With DFT (PBEsol), we obtain for NbAu₄Ag in P4/mmm, tetragonal a lowest zone-centre optic mode frequency (negative when imaginary) of 46.03 cm⁻¹.
Calculations on a neutral Ga antisite on the Cr site in CrRh₆Ga in P4/mmm, tetragonal (32-atom simulation cell) with PBEsol+DMFT yield a maximum long-time d-shell magnetic moment in the paramagnetic phase of 0.971 μB and a largest instantaneous d-shell moment m_inst of 2.363 μB.
Calculations on the CsSrBr₃ (112̄0) surface in R3c, rhombohedral (t_film = 8.4 Å) with DFT (PBEsol) yield an electron affinity χ of 2.28 eV.
With hybrid DFT (HSE06), we obtain for the Tl₂CdGeS₄ (001) surface in I4̄2m, tetragonal (t_film = 13.0 Å) an ionization potential of 5.86 eV.